compound & space group & method & largest sphere-integrated Fe moment magnitude [μB] & largest sphere-integrated Ni moment magnitude [μB] \\
\hline
monoclinic Fe$_4$NiMgO$_8$ & C2/m & HSE & 4.00 & 1.67 \\